{"compound": "Ga vacancy near the HfO2/GaAs(110) interface", "system": "1.1 Å into the GaAs from interface 2, the lower (110) face of GaAs against HfO2, site bonded to 3 As + 1 O", "method": "DFT-r2SCAN", "remark": "one site in one model; includes a wider rearrangement of the stack; the defect moves or rebonds away from this site; not converged with the cell's size; the same calculation in HSE06 missed its lab check", "effective U for charge state -1 [eV]": 1.23, "effective U for charge state -2 [eV]": -0.99}
{"compound": "amorphous indium zinc oxide with an atomic In:Zn ratio of 5:1", "system": "In atom (bonded to 5 O; 3.86 Å from the defect) at an O vacancy holding two H (charge +2; as one H on metal and a hydroxyl; the missing O was bonded to 3 In; nearest metals In at 2.0 Å, In at 2.3 Å, In at 2.7 Å, Zn at 2.8 Å and In at 3.5 Å)", "method": "DFT-r2SCAN", "remark": "not checked against measurements; a learned potential made the glass; without the cell's charged background, about 0.2 eV higher per unit of positive charge; with the core hole its sign may differ", "initial-state In 1s core-level binding energy shift relative to the In average in the defect-free film [eV]": 0.51, "initial-state ΔBE(In 1s) vs. the same atom without the defect [eV]": 0.14}
{"compound": "amorphous In-Zn oxide (In:Zn = 1:1)", "system": "Zn atom (bonded to 4 O; 3.32 Å from the defect) at an O vacancy holding one H (charge +1; as H on metal; the missing O was bonded to 3 In and 1 Zn; nearest metals Zn at 1.8 Å, In at 2.2 Å, In at 2.3 Å, In at 2.8 Å and In at 2.9 Å)", "method": "LAK on r²SCAN geometries", "remark": "such values missed their lab check; a learned potential made the glass; the sign means little, as η is near 1", "⁶⁷Zn quadrupolar coupling constant C_Q [MHz]": -17.4}
{"compound": "initially bare Al(100), after adsorbing 18.9 S per nm²", "system": "1.27 nm² cell", "method": "rev-vdW-DF2//r²SCAN+rVV10", "remark": "a rebuilt layer, which a real surface needn't reach; r2SCAN+rVV10 missed its lab check on level shifts", "work function [eV]": 4.82, "ΔΦ relative to the unmodified surface [eV]": 0.38}